indium monophosphide, Si incorporated on the P sublattice (SiP), charge -1, no free-carrier scattering, 1e20 defects/cm³ / r2SCAN + T-matrix and Boltzmann transport (remark: this method missed its lab check on dopants that give free carriers; the defect's scattering is probably a little low; the change in the bonds probably reaches beyond the atoms calculated) / reduction in lattice thermal conductivity at room temperature: 23 % / thermal resistivity increment ΔW (300 K): 4.7 m K/kW
bulk SiGe (F-43m) in which 0.926% of the silicon sites are occupied by tin (impurity density 2.2×10²⁰ cm⁻³), ordered alloy, periodic array of neutral dopants, at the undoped r2SCAN lattice, no spin-orbit coupling / DFT-r2SCAN (remark: the same calculation in HSE06 missed its lab check) / calculated doping-induced band gap change between the host-like band edges: -0.008 eV
tetragonal (P42/nmc) ZrO2 with Mo on 6.25% of the cation sites and compensating vacancies on 3.12% of the cation sites, stress-free, one quasi-random Zr29Mo2O64 cell / DFT (LDA) (remark: the same calculation in r2SCAN+rVV10 missed its lab check) / total energy relative to the ferroelectric orthorhombic phase (Pca21): -6.2 meV per formula unit
NH₂NH(a) → NH₂(a) + NH(a), TiN(100), N/Ti termination / RPBE//rev-vdW-DF2 / Ea from the adsorbed reactant: 0.84 eV